{"compound": "CaRuCuSi2", "space_group": "F222", "system": "F222 order", "method": "HSE", "remark": "doubtful: it includes the strain energy of another functional's geometry", "ΔEf [eV atom⁻¹]": -0.57}
{"compound": "Sn2Pb2SSe3", "space_group": "P3m1", "method": "MACE-MPA-0 (machine-learned potential)", "ΔEf [eV atom⁻¹]": -0.39}
{"compound": "MoNbSe4", "space_group": "P-3m1", "method": "rev-vdW-DF2", "ΔEf [eV atom⁻¹]": -0.77}
{"compound": "Al4NiRu3", "space_group": "Cmmm", "method": "SCAN", "remark": "doubtful: it includes the strain energy of another functional's geometry", "ΔEf [eV atom⁻¹]": -0.89}
{"compound": "Zr2WTaC4", "space_group": "R-3m", "method": "PET-MAD-S 1.6 (machine-learned potential)", "ΔEf [eV atom⁻¹]": -0.71}
{"compound": "Nb3Ru", "space_group": "P21/m", "method": "r²SCAN+rVV10", "remark": "doubtful: it includes the strain energy of another functional's geometry", "ΔEf [eV atom⁻¹]": -0.15}
{"compound": "Pb4Ba3", "space_group": "Immm", "method": "MACE-MPA-0 (machine-learned potential)", "ΔEf [eV atom⁻¹]": -0.49}
{"compound": "Cd12YGd3", "space_group": "P-6m2", "method": "r²SCAN", "ΔEf [eV atom⁻¹]": -0.31}